Computed values

[DD-RSH-CAM with spin-orbit coupling] Bi2O3 in P64: calculated band gap = 5.19 eV [experiment: Bi2O3 (P21/c): band gap = 2.8 eV (approximate)]
[r2SCAN meta-GGA] Ba4Mn2TaSbO11F in I41md: largest site-resolved magnetic moment = 3.98 μB, saturation magnetization = 0.00 T, energy by which FM order is favored over the best competing order = -8 meV per magnetic atom
[HSE06 hybrid DFT] MgScCl4 in P-3m1: calculated band gap = 0.81 eV
[r²SCAN+U] Lu2Cu2O7 in Fd-3m: bulk elastic modulus = 191 GPa
[r2SCAN meta-GGA] Fe8AsS7 in P4mm: magnetic moment per atom = 0.00 Bohr magnetons per atom
[r2SCAN meta-GGA] Ba2Zn3Se5 in Cmcm: density ρ = 4.96 g cm⁻³, E_compound − E_competing phases = 126 meV atom⁻¹, energy of cohesion = 3.46 eV per atom
[r2SCAN meta-GGA] GdTa3O9 in P21/m: bulk elastic modulus = 148 GPa
[the RPA on the volume (on r²SCAN's orbitals)] Bi2UO6 in P-3m1: volume in the random-phase approximation = 13.83 A^3/atom
[r2SCAN meta-GGA] AuTaO4 in C2/c: density ρ = 9.08 g cm⁻³, E_compound − E_competing phases = 55 meV atom⁻¹, energy of cohesion = 5.60 eV per atom
[r²SCAN+rVV10] Mn3AlAs3 in Cmcm: average volume per atom = 17.5 A^3/atom
[r2SCAN meta-GGA] Co6PdPt in P-6m2, (20-21) surface: E_surf = 2.27 J m⁻²
[GGA-PBEsol] MnHfTi4N5 in P4/nmm: heat of formation = -1.70 eV per atom